Simulation summary

At the HSE06 level, trigonal CsCdCoH6 (P312, #149) (remark: doubtful) shows an average electron effective mass of 1.00 m0.